Computed values

Formula & Space group & Theory & Result \\
\hline
TiMnSn & P63/mmc & DFT (r2SCAN) & avg. Bader charge (Ti) 1.02 e; avg. Bader charge (Mn) 0.00 e; avg. Bader charge (Sn) -1.01 e \\
La2Zn3Al5 & P-4m2 & DFT (r2SCAN) & avg. Bader charge (La) 1.37 e; avg. Bader charge (Zn) -0.92 e; avg. Bader charge (Al) 0.00 e \\
Sr2FeN2 & P-1 & DFT (r2SCAN) & avg. Bader charge (Sr) 1.41 e; avg. Bader charge (Fe) 0.59 e; avg. Bader charge (N) -1.71 e \\
La2MnRh3P4 & P-4m2 & DFT (r2SCAN) & avg. Bader charge (La) 1.59 e; avg. Bader charge (Mn) 0.78 e; avg. Bader charge (Rh) -0.45 e; avg. Bader charge (P) -0.65 e \\
Y8P3OSe4 & R-3m & DFT (r2SCAN) & avg. Bader charge (Y) 1.76 e; avg. Bader charge (P) -2.13 e; avg. Bader charge (O) -1.59 e; avg. Bader charge (Se) -1.51 e \\
C12H28N4O2P2 & P-1 & r2SCAN+rVV10 & avg. Bader charge (C) 0.10 e; avg. Bader charge (H) 0.04 e; avg. Bader charge (P) 3.53 e; avg. Bader charge (O) -1.53 e; avg. Bader charge (N) -1.58 e \\
CsK2HgCl5 & Immm & r2SCAN+rVV10 & avg. Bader charge (Cs) 0.89 e; avg. Bader charge (K) 0.86 e; avg. Bader charge (Hg) 0.94 e; avg. Bader charge (Cl) -0.71 e \\
C10H8CuN2O6V2 & P-1 & r2SCAN+rVV10 & avg. Bader charge (N) -1.32 e; avg. Bader charge (H) 0.12 e; avg. Bader charge (Cu) 1.24 e; avg. Bader charge (V) 2.25 e; avg. Bader charge (C) 0.20 e; avg. Bader charge (O) -1.01 e \\
Cd3(PO4)2 (cadmium phosphate) & P21/c & DFT (r2SCAN) & avg. Bader charge (Cd) 1.42 e; avg. Bader charge (P) 3.86 e; avg. Bader charge (O) -1.50 e \\
Li2ZnI3Br & Pmn21 & r2SCAN+rVV10 & avg. Bader charge (Li) 0.89 e; avg. Bader charge (Zn) 0.88 e; avg. Bader charge (I) -0.64 e; avg. Bader charge (Br) -0.73 e \\
ScRuGa5 & P4/mmm & DFT (r2SCAN) & avg. Bader charge (Sc) 1.45 e; avg. Bader charge (Ru) -0.98 e; avg. Bader charge (Ga) -0.09 e \\
Ag2Mn(BO3)2 & R-3 & r2SCAN+U & avg. Bader charge (Ag) 0.70 e; avg. Bader charge (Mn) 2.08 e; avg. Bader charge (B) 2.42 e; avg. Bader charge (O) -1.39 e \\
C14H8S4 (dibenzotetrathiafulvalene) & P-1 & r2SCAN+rVV10 & avg. Bader charge (C) -0.10 e; avg. Bader charge (H) 0.07 e; avg. Bader charge (S) 0.23 e \\
HfGa2 & Imma & DFT (r2SCAN) & avg. Bader charge (Hf) 1.33 e; avg. Bader charge (Ga) -0.66 e \\
Na2PuTiSe4 & P2/m & DFT (r2SCAN) & avg. Bader charge (Na) 0.86 e; avg. Bader charge (Pu) 1.72 e; avg. Bader charge (Ti) 1.59 e; avg. Bader charge (Se) -1.26 e \\
WFeCo & Imma & DFT (r2SCAN) & avg. Bader charge (W) 0.32 e; avg. Bader charge (Fe) 0.00 e; avg. Bader charge (Co) -0.32 e \\
YRhTe & F-43m & DFT (r2SCAN) & avg. Bader charge (Y) 1.67 e; avg. Bader charge (Rh) -1.01 e; avg. Bader charge (Te) -0.66 e \\
YIrAl2 & Cmcm & DFT (r2SCAN) & avg. Bader charge (Y) 1.70 e; avg. Bader charge (Ir) -4.29 e; avg. Bader charge (Al) 1.29 e \\
Y8P4Se3 & C2/m & DFT (r2SCAN) & avg. Bader charge (Y) 1.64 e; avg. Bader charge (P) -2.06 e; avg. Bader charge (Se) -1.62 e \\
C24H18N6 & P-1 & r2SCAN+rVV10 & avg. Bader charge (C) 0.26 e; avg. Bader charge (H) 0.11 e; avg. Bader charge (N) -1.36 e \\
BaCoTe2O8 & C2/m & r2SCAN+U & avg. Bader charge (Ba) 1.71 e; avg. Bader charge (Co) 1.50 e; avg. Bader charge (Te) 3.15 e; avg. Bader charge (O) -1.19 e \\
Ba2RhN & I-42d & r2SCAN+rVV10 & avg. Bader charge (Ba) 0.92 e; avg. Bader charge (Rh) -0.53 e; avg. Bader charge (N) -1.31 e \\
BaPd3Pt2 & P6/mmm & DFT (r2SCAN) & avg. Bader charge (Ba) 1.34 e; avg. Bader charge (Pd) -0.14 e; avg. Bader charge (Pt) -0.46 e \\
Na2BaAg2Sb2 & R-3m & r2SCAN+rVV10 & avg. Bader charge (Na) 0.80 e; avg. Bader charge (Ba) 1.33 e; avg. Bader charge (Ag) -0.35 e; avg. Bader charge (Sb) -1.11 e \\
Ruddlesden-Popper Ca4Mn3O10 & - & r2SCAN+U & avg. Bader charge (Ca) 1.59 e; avg. Bader charge (Mn) 2.01 e; avg. Bader charge (O) -1.24 e \\
RbGd3F10 & P63mc & DFT (r2SCAN) & avg. Bader charge (Rb) 0.92 e; avg. Bader charge (Gd) 2.36 e; avg. Bader charge (F) -0.80 e \\
VW & Imma & DFT (r2SCAN) & avg. Bader charge (V) 0.68 e; avg. Bader charge (W) -0.68 e \\
Ag2Ga3Al6 & R-3m & DFT (r2SCAN) & avg. Bader charge (Ag) -0.75 e; avg. Bader charge (Ga) -0.55 e; avg. Bader charge (Al) 0.53 e \\
YFeRhSi2 & I-4m2 & DFT (r2SCAN) & avg. Bader charge (Y) 1.75 e; avg. Bader charge (Fe) -0.18 e; avg. Bader charge (Rh) -1.40 e; avg. Bader charge (Si) -0.08 e \\
LaBi4Fe5O15 & P1 & r2SCAN+U & avg. Bader charge (La) 2.18 e; avg. Bader charge (Bi) 1.95 e; avg. Bader charge (Fe) 1.89 e; avg. Bader charge (O) -1.29 e \\
AgGaGe2O6 & C2/c & DFT (r2SCAN) & avg. Bader charge (Ag) 0.70 e; avg. Bader charge (Ga) 2.00 e; avg. Bader charge (Ge) 2.54 e; avg. Bader charge (O) -1.29 e \\
Ti6Co5Ir & Immm & DFT (r2SCAN) & avg. Bader charge (Ti) 1.36 e; avg. Bader charge (Co) -1.19 e; avg. Bader charge (Ir) -2.24 e \\